Simulation summary

| Compound | System | Functional | Remark | log10 of the net rate per site in s⁻¹ at 150 °C, ignoring competing reactions | log10 of the net rate per site in s⁻¹ at 250 °C, ignoring competing reactions | log10 of the net rate per site in s⁻¹ at 350 °C, ignoring competing reactions | log10 of the net rate per site in s⁻¹ at 450 °C, ignoring competing reactions |
|---|---|---|---|---|---|---|---|
| methylated amorphous SiO2 (a model of SiOCH), with 2.8 Si-CH3 and 1.4 OH per nm² | reaction PhCOOH → C7H5O2* + H* (by O-H scission, opening one of the surface's Si-O bonds; PhCOOH = benzoic acid), 1.45 nm² cell, gas at 10 Pa | transition-state theory on rev-vdW-DF2//r2SCAN+rVV10 | this method missed its lab check on sticking probabilities; one patch of a glass that a learned potential made; the product can fall back, so it assumes a further step that takes 1 s; the slab may have a lower form; with estimated vibrations | -15.5 | -15.3 | -15.2 | -15.1 |